We ran mBEEF on the (11-20) surface of ZnGa4As4S [R3m] (4.0 Å film) and found that its calculated smallest direct gap is 2.190 eV.
We ran SCAN+rVV10 on Ba2SeH2 [P-3m1] and found that its calculated smallest direct gap is 2.597 eV.
When CsSnFBr2(010) surface [P21/m, No. 11] (8.7 Å film) is calculated with PBEsol (remark: doubtful: the cells may differ in a second way, such as a distortion that only some of them made, so their differences needn't come from the stated change), the calculated smallest direct gap is 2.855 eV.
We ran HSE06 on Ga2AlAs3 [P31m] and found that its calculated smallest direct gap is 1.473 eV.
When InAs [P42/mnm] is calculated with HSEsol, the calculated smallest direct gap is 0.396 eV. In experiments on InAs (F-43m), the band gap is 0.35 eV (298 K).
We ran HISS on Pb2Ti3O8 [C2/m, No. 12] and found that its calculated smallest direct gap is 3.875 eV.
When the (010) surface of BeZnTe2 [Cm] (4.1 Å film) is calculated with HISS, the calculated smallest direct gap is 3.825 eV.
We ran r²SCAN on ordered Ga0.5Al0.5N(100) surface [Pna21, No. 33] (8.2 Å film) and found that its calculated smallest direct gap is 2.592 eV.
We ran HSE12 on a (010)-cut slab of MgTe (about 14 Å thick) and found that its calculated smallest direct gap is 3.545 eV.
When K2Ag2GeSe4(001) surface [Fddd, No. 70] (10.7 Å film) is calculated with HSE06, the calculated smallest direct gap is 2.710 eV.
When the (010) surface of RbH2OF [Pnma] (8.3 Å film) is calculated with HSE06, the calculated smallest direct gap is 6.871 eV.
We ran HISS on the (110) surface of Sc2InAlN4 [P4mm] (6.7 Å film) and found that its calculated smallest direct gap is 3.041 eV.